free-standing (100) slab of polar orthorhombic (Pca21) HfO2 with 6 cation layers, unpassivated film, in-plane lattice biaxially strained by -3%, c is the polar axis / one-shot HSE06 on r2SCAN+rVV10 orbitals and geometries (remark: not checked against measurements) / surface energy σ (mean of both faces, relative to the equally strained crystal): 1.56 J m⁻² / total energy minus that of the strain-free bulk P21/c structure: 551.0 meV per cation / energy of the equally strained parent crystal relative to the unstrained bulk monoclinic (P21/c) phase: 164.3 meV per cation
a free-standing (111) film of 5 cation layers cut from cubic (Fm-3m) ZrO2, at -3% biaxial strain, bare, held to its symmetry / LDA on r2SCAN+rVV10 geometries (remark: not checked against measurements; keeps its phase only while its symmetry is held) / surface energy σ (mean of both faces, relative to the equally strained crystal): 1.01 J m⁻² / total energy minus that of the strain-free bulk P21/c structure: 381.6 meV per cation / magnitude of the vacuum potential step across the slab: 0.00 eV
free-standing (110) slab of polar orthorhombic (Pca21) Hf0.5Zr0.5O2 with 8 cation layers, alternating hafnium and zirconium planes, polar along c, strained +1.5% in both in-plane directions, both faces bare / HSE06 on r2SCAN+rVV10 geometries (remark: not checked against measurements) / surface energy σ (mean of both faces, relative to the equally strained crystal): 1.52 J m⁻² / total energy minus that of the strain-free bulk P21/c structure: 535.3 meV per cation / energy of the equally strained parent crystal relative to the unstrained bulk monoclinic (P21/c) phase: 86.7 meV per cation / magnitude of the vacuum potential step across the slab: 0.00 eV